{"formula": "α-cristobalite SiO2(101) with 4.9 single silanols per nm²", "case": "reaction O-H* + Ta(OEt)5 → O-Ta(OEt)4* + EtOH (first ligand exchange), 1.63 nm² cell", "xc": "r²SCAN+rVV10", "final-state Ta–O bond length (new bond) [angstrom]": 1.99}